ωB97M-V//ωB97X-D3(BJ) gives gaseous NbBr5 (name: niobium pentabromide) (remark: not checked against measurements; far from the other functionals) an adiabatic electron affinity (EA_a) of 3.62 eV and a vertical electron detachment energy of the anion of 3.74 eV.

ωB97M-V//ωB97X-D3(BJ) predicts that gaseous TiCl3(AsH3) (name: (arsine)trichlorotitanium) (remark: not checked against measurements) has an adiabatic electron affinity (EA_a) of 2.04 eV.

PBE0-D3(BJ)//ωB97X-D3(BJ) predicts that gaseous SF3Cl (name: chlorotrifluorosulfur) (remark: this method's mean absolute error is over its lab check's limit) has an adiabatic electron affinity (EA_a) of 2.38 eV.

ωB97M-V//ωB97X-D3(BJ) predicts that gaseous LaCl2(SMe2) (name: dichloro(dimethyl sulfide)lanthanum) (remark: not checked against measurements; a ground state's spin is unsure) has an adiabatic electron affinity (EA_a) of 0.76 eV.

ωB97M-V//ωB97X-D3(BJ) gives gaseous Sn(CH2SiMe3)Cl2 (name: dichloro(trimethylsilylmethyl)tin) (remark: not checked against measurements) an adiabatic electron affinity (EA_a) of 3.19 eV.

B2GP-PLYP-D3(BJ)//ωB97X-D3(BJ) predicts that gaseous ZrCpF (name: (cyclopentadienyl)fluorozirconium) (remark: not checked against measurements; a ground state's spin is unsure) has an adiabatic electron affinity (EA_a) of 0.48 eV and a vertical electron detachment energy of the anion of 0.51 eV.

PBE0-D3(BJ)//ωB97X-D3(BJ) gives gaseous IrO(OH)2 (name: dihydroxooxoiridium) (remark: not checked against measurements; a ground state's spin is unsure) an adiabatic electron affinity (EA_a) of 1.61 eV and a vertical electron detachment energy of the anion of 2.79 eV.

ωB97M-V//ωB97X-D3(BJ) gives gaseous La(SiH3)2 (name: bis(silyl)lanthanum) (remark: not checked against measurements) an EA_ad (rearranged anion structure) of 1.76 eV.

ωB97M-V//ωB97X-D3(BJ) predicts that gaseous Pt(CO)(OH2) (name: aqua(carbonyl)platinum) (remark: not checked against measurements) has an adiabatic electron affinity (EA_a) of 0.39 eV.

ωB97M-V//ωB97X-D3(BJ) predicts that gaseous AlH2(NHMe2) (name: (dimethylamine)dihydridoaluminium) (remark: not checked against measurements) has an adiabatic electron affinity (EA_a) of 0.41 eV.

PBE0-D3(BJ)//ωB97X-D3(BJ) predicts that gaseous Zr(MeCp)2(OMe) (name: methoxobis(methylcyclopentadienyl)zirconium) (remark: not checked against measurements; more diffuse functions might bind the anion more) has an adiabatic electron affinity (EA_a) of 0.06 eV and a vertical electron detachment energy of the anion of 0.15 eV.

B2GP-PLYP-D3(BJ)//ωB97X-D3(BJ) predicts that gaseous SO2F2 (name: sulfuryl fluoride) has an adiabatic electron affinity (EA_a) of 1.27 eV.

ωB97M-V//ωB97X-D3(BJ) predicts that gaseous nPrSH (name: 1-propanethiol) (remark: not checked against measurements; the ion is at best metastable) has an adiabatic electron affinity (AEA) with the anion as a loose complex of fragments of -0.67 eV.

ωB97M-V//ωB97X-D3(BJ) gives gaseous CH3CH2CH2CH (remark: not checked against measurements; a ground state's spin is unsure) an adiabatic electron affinity (EA_a) of 0.58 eV.

PBE0-D3(BJ)//ωB97X-D3(BJ) gives gaseous c-C4H2F4 (name: 3,3,4,4-tetrafluorocyclobutene) (remark: this method's mean absolute error is over its lab check's limit) an adiabatic electron affinity (EA_a) of 0.12 eV.

CCSD(T)//ωB97X-D3(BJ) predicts that gaseous MoF(OH) (name: fluoro(hydroxo)molybdenum) (remark: not checked against measurements; a ground state's spin is unsure) has an adiabatic electron affinity (EA_a) of 1.00 eV and a vertical electron detachment energy of the anion of 1.58 eV.